We ran PBE0-D3(BJ)//ωB97X-D3(BJ) on the fragmentation of gaseous PtO(OH)2 into PtO(OH) and OH⁻ upon electron capture (remark: not checked against measurements) and found that its thermodynamic threshold energy at 0 K is 0.63 eV.
We ran r²SCAN on an In atom (bonded to 6 O at 2.09 to 2.39 Å) in amorphous indium-gallium oxide (3:1 In:Ga) (defect-free, melt-quenched sample 1) (remark: such values missed their lab check, which had only other elements; a learned potential made the glass) and found that its C_Q(¹¹⁵In) is 297 MHz and its EFG tensor asymmetry is 0.31.